MnAlN2 (manganese aluminum nitride) [No. 122] / r²SCANh / calculated band gap 0.50 eV
intermetallic Na4RuPt6Bi6 [No. 229] / r²SCAN+rVV10 / calculated band gap 0.00 eV
AgMg2InO4 (silver magnesium indium oxide) [No. 164] / DD-RSH-CAM with spin-orbit coupling / calculated band gap 3.96 eV
NbS2 [Ama2] / HSE06 / calculated band gap 0.34 eV; vs measured: NbS2 (2H, P63/mmc): band gap 0 eV (a metal, no gap)
TlLaMgWO6 [No. 11] / HSE06 / calculated band gap 3.48 eV
Pb2P2S6 [No. 14] / HSE06 / calculated band gap 2.99 eV; vs measured: band gap 2.46 eV (monoclinic)
Cs3Ta2As4O12Cl [P21/c] / r2SCAN / calculated band gap 3.54 eV
BiIn3S6 (bismuth indium sulfide) [No. 12] / HSE06 / calculated band gap 1.81 eV
CsAg2I3 (cesium silver iodide) [No. 4] / r2SCAN / calculated band gap 2.62 eV
Te2SO7 [No. 31] / r²SCAN+rVV10 / calculated band gap 4.07 eV
Ba3DyRu2O9 [P63/mmc] / HSE06 (remark: 4f levels left out) / calculated band gap 1.60 eV
MgHfW3O12 (magnesium hafnium tungsten oxide) [No. 198] / HSE06 / calculated band gap 5.71 eV